Task: estimate the r²SCAN+rVV10 on rescaled r²SCAN geometries result for a Br interstitial defect in zirconium(III) nitride (ZrN) (space group Fm-3m, #225) (kick-out configuration with Br on the N site, in equilibrium with 1 bar Br2, provided no compound precipitates) (remark: not checked against measurements; the small cell strains the interstitial, raising its energy).
Answer: log10 of the equilibrium concentration of dissolved Br in atoms per host atom at 100 °C -123.4, log10 of the equilibrium concentration of dissolved Br in atoms per host atom at 400 °C -70.4 and log10 of the equilibrium concentration of dissolved Br in atoms per host atom at 800 °C -45.8

Task: estimate the r²SCAN-D4//ωB97X-D3(BJ) result for the gas-phase EI fragmentation TeCl(NiPr2) + e⁻ → [NiPr2]⁺ (rearrangement ion) + TeCl + 2e⁻ (remark: not checked against measurements).
Answer: thermodynamic threshold energy at 0 K 6.55 eV

Q: What does DD-PBE0 on HSE06 geometries give for the Hf-F pair (Hf_In–F_i) in c-diindium trioxide (charge +1, spin 1/2, on the In site with 6 O at a mean 2.19 Å, about C1 symmetry, nucleus: In with 6 O at 2.11 to 2.34 Å, 2.34 Å from the atom with the most spin) (remark: a lower, rearranged state exists; the sign means little, as η is near 1)?
A: The NQCC of ¹¹⁵In is 142 MHz.

Q: What does HSE06 hybrid DFT give for Al on Hf's site next to Si on Hf's site in HfZrO4 (space group Pc) (polar orthorhombic phase, Hf and Zr in alternate (001) planes, charge 0, spin 1/2, about C1 symmetry, nucleus: O with 2 Hf at 2.04 to 2.13 Å and 1 Zr at 2.15 Å, 4.85 Å from the atom with the most spin) (remark: a lower, rearranged state exists)?
A: The smallest-magnitude principal value of the ¹⁷O hyperfine tensor is -0.59 MHz, the ¹⁷O HFC principal value Aii (second largest in magnitude) is -0.71 MHz, the oxygen-17 hyperfine interaction tensor eigenvalue farthest from zero is -8.89 MHz and the core-polarization contribution to the ¹⁷O isotropic hyperfine coupling constant is 2.22 MHz.

Q: What does r²SCAN+rVV10 give for a single Co adatom on the Mo_0.75Ag_0.25 top layer of Mo(110) (remark: this method missed its lab check on metal adatoms; functionals disagree on its spin; the added element's arrangement is assumed)?
A: The ΔE_ads from the free atom (negative = exothermic) is -4.226 eV.

Q: What does PBEsol ΔSCF on HSE06 geometries give for a Si atom (bonded to 4 O at 1.58 to 1.84 Å; 3.2 Å from the defect's centre; 5.9 Å into the amorphous SiO2 from the other interface) at an O vacancy (charge +2; 4.6 Å into the amorphous SiO2 from the interface) in a stack of SiO2 on 4H-SiC(1-100) (remark: atoms' shifts narrowly missed their lab check; one small model of the interface; atoms move off their sites; a final state kept from drawing electrons into an empty level; the frozen core made Si's shifts 12% too large in test molecules)?
A: The screening part of the defect-induced Si 2p core-level shift (same atom, with vs. without the defect) is -0.03 eV.

Task: estimate the LC-ωPBE-D3(BJ)/SMD//B3LYP-D4 result for cleavage of the Si–O bond of Si(CH3)(OH)2–OSiH3, a molecular model of a low-κ organosilicate dielectric, by a pair of HF molecules in water (associative reaction path, 1 M etchant as a preformed complex, 3 added explicit waters) (remark: this method missed its lab check).
Answer: G(reactant complex) − G(separated reactants) at 25 °C 23.9 kJ/mol

Q: What does rev-vdW-DF2 give for an ordered monolayer of the phosphonic acid C11H26NO3P (R-PO(OH)2 → RPO3H* + H*, R = 11-aminoundecyl, H* on a surface anion) on clean monoclinic HfO2(001) (molecules packed at 3.79 per nm², 1 to a cell) (remark: this kind of calculation missed its lab check)?
A: The monolayer thickness (top atom of the uncoated surface to top atom of the molecules, excluding H) is 11.8 Å.

Task: estimate the ωB97M-V//ωB97X-D3(BJ) result for the gas-phase dissociative ionization e⁻ + BBr3(NHMe2) → BBr2(NHMe2) + Br⁺ + 2 e⁻ (remark: not checked against measurements).
Answer: thermodynamic threshold energy at 0 K 15.88 eV

Task: estimate the HSE06 hybrid DFT result for N_O near the a-HfO2/a-InGa3Zn2O8 interface (at a depth of 2.3 Å in amorphous InGa3Zn2O8 from interface 1, with 2 Ga and 1 In nearest neighbors) (remark: one site in one model; includes a wider rearrangement of the stack; not converged with the cell's size; this method missed its lab check).
Answer: effective correlation energy U_eff at charge state +2 -0.41 eV, effective correlation energy U_eff at charge state +1 0.24 eV and effective correlation energy U_eff at charge state 0 0.22 eV

Q: What does PBEsol + non-self-consistent spin-orbit coupling on rescaled r²SCAN geometries give for a free-standing 0.66 nm thick (110) film of Os2Al3 (space group I4/mmm, #139) (3-atomic-layer-thick film)?
A: The electronic density of states at the Fermi energy, N(EF) is 0.908 states/(eV atom).

Q: What does HSE06 hybrid DFT give for oxygen vacancy in 1:2:4 amorphous Al-Sn-Zn oxide (Al:Sn:Zn cation ratio) (4-site average, 1 Sn + 3 Zn around O) (remark: a learned potential made the glass; not checked against measurements; the RPA puts such levels lower in energy)?
A: The transition level ε(0/2+) measured down from the CBM is 0.37 eV, the EC − ε(+2/0) after any downhill hop in each charge state is 0.13 eV and the +2/0 thermodynamic charge-state transition level below the conduction band minimum, one site for both charges is 0.37 eV.

Task: estimate the HSE06 on r²SCAN geometries result for an O atom (neighbours Zn at 1.93 Å (which has 4 O), Zn at 1.97 Å (4 O), Zn at 2.03 Å (4 O), In at 2.14 Å (5 O); 2.63 Å from the defect) at interstitial H (charge -1; as H on metal; nearest metals In at 1.8 Å, Zn at 1.8 Å, Zn at 2.8 Å, Zn at 2.9 Å and Zn at 3.0 Å) in a-InZnO (In:Zn = 1:5) (remark: such values missed their lab check; a learned potential made the glass; usually not the lowest form at this charge; the sign means little, as η is near 1).
Answer: NQCC C_Q for ¹⁷O -1.51 MHz and quadrupolar asymmetry 0.91

Task: estimate the r²SCAN+rVV10 result for the band of the antisymmetric C-H stretch of CH3 bonded to N (the lower in wavenumber of 2 such; 2 modes per cell) at the reacting site after the step SiMe3(NMe2) → SiMe3* + NMe2* on Ru(0001), with a quarter layer of O in hcp hollows (2×2) (1.0 nm² surface cell) (remark: such values missed their lab check in r2SCAN+rVV10; the product may have lower forms).
Answer: intensity-weighted mean harmonic frequency 3033 cm-1, anharmonic frequency (Morse estimate) 2901 cm-1 and harmonic wavenumber after deuteration (H → D) 2247 cm-1

Q: What does DD-PBE0 on HSE06 geometries give for the Mg-Mg pair (Mg_Al–Mg_Al) in w-aluminium nitride (spin-1/2 center with charge -1, near-Cs symmetry)?
A: The total spin-up minus spin-down population of the Al atoms is 0.00 electrons, the total spin-up minus spin-down population of the Mg atoms is 0.03 electrons and the total spin-up minus spin-down population of the N atoms is 0.97 electrons.

Q: What does PBE0-D3(BJ)//ωB97X-D3(BJ) give for gas-phase protolytic ligand exchange between WBr5 and (CH3)2NNH2 forming W(CH3N(CH3)NH)Br4 and HBr (remark: the same calculation in ωB97M-V missed its lab check on transition metals' reaction enthalpies; strong spin-orbit coupling is left out)?
A: The 298 K reaction enthalpy is -57.5 kJ/mol.